r²SCAN run on UIr2Si2 (P4/nmm), 193Ir Mössbauer spectrum finished: average Mössbauer isomer shift (IS) referenced to iridium metal = 0.68 mm/s
r²SCAN run on TaMnGe (P-62m) finished: log-log slope of magnetic moment versus volume = 1.53, bulk modulus = 161 GPa
r²SCAN run on C1 In2 La6 O1 (Fm-3m) finished: principal EFG component Vzz at the La site = -20.3 ×10²¹ V/m², EFG asymmetry parameter η at the La site = 0.00, abs(CQ) for La = 101 MHz, highest pure quadrupole resonance frequency of lanthanum = 21.6 MHz, principal EFG component Vzz at the In site = 0.00 ×10²¹ V/m², principal EFG component Vzz at the C site = 0.00 ×10²¹ V/m²
r²SCAN+U+rVV10 run on Cl8 Ni2 Rb3 (C2) finished: dNN(Ni–Cl) = 2.20 Å, dNN(Rb–Cl) = 3.20 Å
r²SCAN run on La2Ir4Ga3Al (P-4m2) finished: Fermi-level DOS including spin-orbit effects = 0.43 per eV per atom
r²SCAN run on Cs4 Ir1 O4 (C2/m) finished: stiffness matrix element C44 = 10.9 GPa, stiffness matrix element C55 = 11.1 GPa, stiffness matrix element C66 = 9.7 GPa, stiffness matrix element C15 = 6.0 GPa, stiffness matrix element C25 = 2.2 GPa, stiffness matrix element C35 = 9.8 GPa
r²SCAN run on Ho5 Mg24 (I-43m) finished: closest Mg–Mg contact distance = 2.86 Å, dNN(Ho–Mg) = 3.22 Å
r²SCAN+U run on trivanadium pentoxide (P-1) finished: formation energy per atom = -2.52 eV/atom [experiment: V3O5 (P2/c): formation enthalpy -462 kcal/mol (298 K)]
r²SCAN shifted to the HSE06 gap + spin-orbit coupling run on ReTeS (F-43m) finished: long-wavelength index of refraction = 3.91, ε∞ = 15.3, n at 589 nm = 4.45, lowest photon energy with direct absorption coefficient α_dir ≥ 1 μm⁻¹ = 0.93 eV, calculated absorption onset relative to the band gap = 0.48 eV, lowest photon energy with direct absorption coefficient α_dir ≥ 10 μm⁻¹ = 1.57 eV
r²SCAN run on Ga1 Ni1 Sr1 Zn2 (P4/mmm) finished: average net Bader charge per Sr atom = 1.33 e, average net Bader charge per Ni atom = -0.70 e, average net Bader charge per Zn atom = -0.18 e, average net Bader charge per Ga atom = -0.26 e
r²SCAN+U run on Mn1 O4 Sb1 (I41md) finished: theoretical density = 6.08 g/cm3
r²SCAN run on Cu1 Si1 Y1 (I41md) finished: yttrium 4d occupation number per atom = 2.1, EF-referenced center of mass of the occupied Y 4d partial DOS = -2.32 eV, copper 3d occupation number per atom = 9.7, EF-referenced center of mass of the occupied Cu 3d partial DOS = -3.65 eV, silicon 3p occupation number per atom = 3.4, EF-referenced center of mass of the occupied Si 3p partial DOS = -2.58 eV